DFT results

Q: What does r2SCAN+U give for Co2 Mn4 O11 (P-1, triclinic)?
A: The volume per atom is 9.1 Å³ per atom.

Task: estimate the HSE result for B2 Eu3 O6 (C2/c, monoclinic).
Answer: theoretical band gap 2.36 eV